With DFT-PBE, we obtain for GaAlNAs in P3m1, trigonal ((0001) in-plane biaxial strain of -1%) a volume of 16.7 Å³/atom.
With HSE06@PBE, we obtain for In4GaAlN6 in P3m1 (+2% uniaxial strain along [11-20], other dimensions held) a theoretical smallest direct gap of 1.255 eV.